DFT results

We ran r2SCAN+rVV10 on the tetragonal Au<sub>3</sub>Hf<sub>2</sub>(110) surface in I4/mmm and found that its work function is 4.55 eV.
When the tetragonal RhFe<sub>3</sub>(112) surface in I4/mmm is calculated with r²SCAN, the work function is 4.83 eV.
When the rhombohedral In<sub>2</sub>KSb<sub>2</sub>(10-11) surface in R-3m is calculated with r2SCAN+rVV10, the work function is 3.87 eV.
We ran r²SCAN on the cubic Cu<sub>3</sub>Li(211) surface in Pm-3m and found that its work function is 3.74 eV.
We ran r²SCAN on the tetragonal Cu<sub>4</sub>KS<sub>3</sub>(001) surface in P4/mmm and found that its work function is 1.69 eV.
We ran r²SCAN on the orthorhombic La<sub>2</sub>Ca<sub>3</sub>C<sub>10</sub>(150) surface in Immm and found that its work function is 2.47 eV.
When the tetragonal Ir<sub>2</sub>Zr<sub>2</sub>GeTe(112) surface in P-4m2 is calculated with PBEsol, the work function is 3.90 eV.
When the (10-10) surface of ThSi2 in P6/mmm is calculated with r²SCAN, the work function is 4.39 eV.
When the hexagonal Ti<sub>2</sub>ScB<sub>6</sub>(11-26) surface in P6/mmm is calculated with r²SCAN, the work function is 4.05 eV.
We ran r²SCAN on the (013) surface of NbCuSi in Pnma and found that its work function is 4.44 eV.
We ran r²SCAN on the tetragonal CuIr<sub>2</sub>HfMg<sub>2</sub>(001) surface in P4/mmm and found that its work function is 4.18 eV.
When the (130) surface of La6TiRu2N9 in Immm is calculated with r²SCAN, the work function is 3.13 eV.
We ran r²SCAN on the orthorhombic Au<sub>2</sub>AgPd<sub>2</sub>(511) surface in Cmmm and found that its work function is 5.07 eV.
We ran r²SCAN on the orthorhombic Mo<sub>2</sub>W<sub>2</sub>Ta<sub>5</sub>B<sub>2</sub>(111) surface in Cmmm and found that its work function is 4.59 eV.
When the orthorhombic NiSmB<sub>4</sub>(221) surface in Cmmm (non-spin-polarized) is calculated with r²SCAN, the work function is 3.68 eV.
When the rhombohedral SnSc<sub>2</sub>Te(10-14) surface in R-3m is calculated with r2SCAN+rVV10, the work function is 4.14 eV.